First-principles data

When tetragonal PdAu (space group P4/mmm, No. 123) (lattice parameters set to AuCu values) is calculated with GGA-PBE, the bulk modulus K is 260 GPa.
When cubic Cd3Mo (space group Pm-3m, No. 221) is calculated with r²SCAN, the bulk modulus K is 116 GPa.
We ran CHGNet 0.3.0 (machine-learned potential) on hexagonal gadolinium oxide and found that its bulk modulus K is 150 GPa. Experimentally, Gd2O3 (C-type cubic, Ia-3) has a bulk modulus of 118 GPa (Birch-Murnaghan fit with B0' = 13.9, high-pressure XRD).
When rhombohedral TiSiC2 (space group R3m, No. 160) is calculated with MACE-MPA-0 (machine-learned potential), the bulk modulus K is 158 GPa.